First-principles data

HSE06 predicts that the Ga–Zn complex (Ga_{Si}–Zn_{Si}) in diamond cubic elemental silicon has an association energy (energy released on pairing) for Fermi level at the valence band maximum of 1.18 eV, an association energy (energy released on pairing) for Fermi level in the middle of the gap of 0.70 eV, an association energy (energy released on pairing) for Fermi level at the conduction band minimum of -0.39 eV and an association energy (energy released on pairing) for neutral pair from neutral constituents of 1.18 eV.
HSE06 predicts that the C–C complex (C_{O}–C_{O}) in beta-gallium sesquioxide has an association energy (energy released on pairing) for C_{O}⁰ + C_{O}⁺ ⇌ (C_{O}-C_{O})⁺ of 3.22 eV, an association energy (energy released on pairing) for C_{O}⁻ + C_{O}⁰ ⇌ (C_{O}-C_{O})⁻ of 2.96 eV and an association energy (energy released on pairing) for C_{O}⁻ + C_{O}⁻ ⇌ (C_{O}-C_{O})²⁻ of 3.16 eV.